First-principles data

Formula, Space group, Case, Theory, Remark, Result
pristine (-111) facet of m-HfO2, -, "surface O atom (bonded to 2 Hf, and to Mo of the adsorbate; 0.2 Å above the adsorbate-free surface's top heavy atom) beside reacted MoF6 (split into F5Mo (on Hf and O) and F (on Hf)), adsorbed at an areal density of 0.76/nm²", r²SCAN on r²SCAN+rVV10 geometries, other products may be lower, ground-state q_Bader(O) -1.03 e
amorphous In-Ga-Zn oxide (In:Ga:Zn = 1:4:1), -, "Ga atom (bonded to 4 O; 3.37 Å from the defect) at an O vacancy holding one H (charge -1; as H on metal; the missing O was bonded to 3 Ga; nearest metals Ga at 1.5 Å, Ga at 1.6 Å, Ga at 2.1 Å, Ga at 2.7 Å and Ga at 3.4 Å)", LAK on r²SCAN geometries, "such values missed their lab check; a learned potential made the glass; metals trap two of the electrons, and in HSE06 such forms are almost never as stable as charge +1", quadrupole interaction constant C_Q of the ⁷¹Ga nucleus -17.7 MHz
CCN* on Si-terminated NiSi2(111), -, -, RPBE//rev-vdW-DF2, the same calculation in rev-vdW-DF2 missed its lab check, "ΔEf (vs. CH4(g), NH3(g), H2(g)) 5.30 eV"
organosilicate glass (SiCOH) with CH3/Si = 1 (Si22C22O33H66 model), -, "reaction Si-CH3 + NH3 → Si-NH2 + CH4 of one molecule with one Si-CH3 bond, a single typical 1.84 Å bond between the attacked Si (bound to 3 O, 1 C) and the leaving C (bound to 3 H, 1 Si, angles to the bond 109°, 111°, 113°)", r²SCAN+rVV10, the glass is a bond-switching model, "zero-point correction to ETS, with the free gas and the empty glass as reference -0.05 eV; ZPVE correction to the reaction energy (free molecule and guest-free glass as reactants, by-product released to the gas phase) 0.00 eV"
α-quartz SiO2, P3221, "Mg on Si's site next to Sn on Si's site, net spin 1 μB at charge -1 and 0 μB at charge -2, in a metastable form at charge -2", HISS, this method missed its lab check, double acceptor level (2−/1−) above Ev 4.02 eV; double acceptor level (2−/1−) below Ec 4.95 eV
"Y adatom on porous free-standing graphene lacking one six-atom ring, with 6 in-plane O atoms taking the place of the rim atoms", -, at its landing site, r²SCAN+rVV10, -, QTAIM charge of Y 1.32 e; nearest-neighbor Y–O distance 2.75 Å
the reaction Al(MeCp)(CH3)2* → Al(CH3)2* + (MeCp)* on Al/Sc-terminated Al3Sc(111), -, -, optB88-vdW//rev-vdW-DF2, the same calculation in rev-vdW-DF2 missed its lab check, forward activation barrier from the adsorbed reactant 0.08 eV; TS energy vs. gas-phase reactant -1.52 eV
Si, -, "(Au_{Si} + C_{Si}) complex, total magnetic moment 1 μB for q = 0 and 2 μB for q = -1", HSE06, the spin is unsure, acceptor level (1−/0) above Ev 0.61 eV; acceptor level (1−/0) below Ec 0.53 eV
CH2CHCHCH_ads → CHCHCHCH_ads + H_ads on silicon-terminated TiSi2(111) with the C54 structure, -, -, rev-vdW-DF2, not checked against measurements; the surface itself rearranges, ΔE_rxn (species adsorbed separately) 0.13 eV
adsorbate-free Ru(0001), -, "N atom (bonded to 3 C, and to Ru of the surface; one of 2 alike) of intact adsorbed 1,3-dimethylimidazol-2-ylidene, adsorbed at an areal density of 0.99/nm²", PBEsol ΔSCF on r²SCAN+rVV10 geometries, "its lab check passed, but had no case like this", "N 1s binding energy (referenced to the Fermi level, calibrated to one measured line) 400.36 eV"
hafnon (HfSiO4), -, Al_{Hf} center, r²SCAN, -, number of unpaired electrons in the +1 charge state 0.0; number of unpaired electrons in the 0 charge state 1; number of unpaired electrons in the -1 charge state 0.0
amorphous gallium zinc oxide with an atomic Ga:Zn ratio of 1:1, -, "O atom (bonded to 1 Ga and 3 Zn at 1.89 to 2.05 Å), defect-free, melt-quenched sample 1", r²SCAN with semicore states, such values missed their lab check; a learned potential made the glass, ¹⁷O quadrupole coupling C_Q (eQV_zz/h) 2.49 MHz